Simulation summary

1. aqueous conversion of [Bi(SO4)2(H2O)6]⁻ (distorted dodecahedral, singlet, ligand bound by 2 sulfuryl O) to [Bi(SO4)2(H2O)4]⁻ (pentagonal bipyramidal, singlet, ligand bound by 3 sulfuryl O), balanced by liquid water; ligand, in any protonation state: sulfate: PBE0-D3(BJ)/SMD//B3LYP-D4 with no outer waters (remark: not checked against measurements) standard free energy change ΔG° at 25 °C 4.7 kJ/mol
2. aqueous conversion of [Sn(C6H5O7)(OH)2(H2O)]⁻ (octahedral, singlet, ligand bound by 1 alcohol O and 2 carboxyl O, protonated at carboxyl O) to [Sn(C6H6O7)(OH)3(H2O)]⁻ (octahedral, singlet, ligand bound by 1 alcohol O and 1 carboxyl O, protonated at carboxyl O ×2), balanced by liquid water; ligand, in any protonation state: citrate: PBE0-D3(BJ)/SMD//B3LYP-D4 with no outer waters (remark: not checked against measurements) standard free energy change ΔG° at 25 °C 30.1 kJ/mol
3. aqueous conversion of [Ti(C7H4O3)(OH)4]²⁻ (octahedral, singlet, ligand bound by 1 carboxyl O and 1 phenolic O) to [TiO(C7H4O3)(OH)2]²⁻ (square pyramidal, singlet, ligand bound by 1 carboxyl O and 1 phenolic O), balanced by liquid water; ligand, in any protonation state: salicylate: ωB97M-V/SMD//B3LYP-D4 with no outer waters (remark: not checked against measurements) standard free energy change ΔG° at 25 °C -18.7 kJ/mol
4. aqueous conversion of [Sc(C6H4O2)(H2O)4]⁺ (octahedral, singlet, ligand bound by 2 phenolic O) to [Sc(C6H5O2)(OH)(H2O)3]⁺ (octahedral, singlet, ligand bound by 1 phenolic O and 1 phenolic OH, protonated at coordinated phenolic O), balanced by liquid water; ligand, in any protonation state: catecholate: LC-ωPBE-D3(BJ)/SMD//B3LYP-D4 with no outer waters (remark: not checked against measurements) standard free energy change ΔG° at 25 °C 14.6 kJ/mol
5. aqueous conversion of [Cu(NH3)4(H2O)]³⁺ (square pyramidal, singlet) to [Cu(NH3)4(H2O)2]³⁺ (octahedral, singlet), water in the balanced reaction taken as liquid: ωB97M-V/SMD//B3LYP-D4 with no outer waters (remark: not checked against measurements) standard free energy change ΔG° at 25 °C -5.7 kJ/mol
6. the aqueous conversion of [Sr(C5H7O2)(OH)(H2O)5] (distorted dodecahedral, singlet, ligand bound by 2 carbonyl O) to [Sr(C5H7O2)(OH)(H2O)4] (capped trigonal prismatic, singlet, ligand bound by 2 carbonyl O), balanced by liquid water; ligand, in any protonation state: acetylacetonate: r2SCAN-D4/SMD//B3LYP-D4 with no outer waters (remark: not checked against measurements) standard free energy change ΔG° at 25 °C -0.2 kJ/mol
7. aqueous conversion of [Co(C3H2O4)2(H2O)2]⁻ (octahedral, singlet, ligand bound by 4 carboxyl O) to [Co(C3H2O4)2(H2O)2]⁻ (octahedral, quintet, ligand bound by 4 carboxyl O), ligand, in any protonation state: malonate: PBE0-D3(BJ)/SMD//B3LYP-D4 with no outer waters (remark: not checked against measurements) standard free energy change ΔG° at 25 °C 13.5 kJ/mol
8. the aqueous conversion of [Ce(H2PO4)2(H2O)7]²⁺ (tricapped trigonal prismatic, singlet, ligand bound by 2 phosphoryl O, protonated at phosphoryl O ×4) to [Ce(H2PO4)(H3PO4)(OH)(H2O)5]²⁺ (dodecahedral, singlet, ligand bound by 2 phosphoryl O, protonated at phosphoryl O ×5), balanced by liquid water; ligand, in any protonation state: phosphate: ωB97M-V/SMD//B3LYP-D4 with no outer waters (remark: not checked against measurements) standard free energy change ΔG° at 25 °C -5.1 kJ/mol